At the DFT (PBE) level, the (010) facet of orthorhombic PtAuSn₈ (C222, No. 21) (17.6 Å thin film) shows a calculated energy gap of 0.00 eV.
According to DFT (PBEsol), trigonal Cd₂Hg₂SeTe₃ (P3m1, No. 156) has a lowest ω_opt(Γ) (< 0 if imaginary) of 19.18 cm-1.
According to DFT (PBE), the (112̄0) facet of trigonal CuZnS₂ (P3m1, No. 156) (3.8 Å thin film) has a ⟨d_NN⟩ of 2.197 Å, a distance between the top and bottom atomic planes of the slab of 2.459 Å and a shortest interatomic contact of 2.137 Å.
According to DFT (PBE), monoclinic Hg₂InGa₃Se₈ (C2, No. 5) (remark: doubtful: it includes the strain energy of another functional's geometry) has a formation energy referenced to the I4̄ phases of HgIn₂Se₄ and HgGa₂Se₄ of 4.068 meV/atom.